Computed values

Task: estimate the r2SCAN molecular dynamics result for the recoil ejection of F from the surface of Si(100)-(2×1), with one Cl on each dimer atom, then modified (Cl replaced by F: 5.1 per nm²) (kick along the outward normal to the F atom, which has 1 F-Si bond to the surface and lies 0.42 Å below the highest atom, 1.18 nm² cell at 0 K) (remark: not checked against measurements).
Answer: estimated residual outward kinetic energy of F after escape, for a recoil energy of 6.879 eV 0.19 eV and estimated residual outward kinetic energy of F after escape, for a recoil energy of 8.312 eV 1.91 eV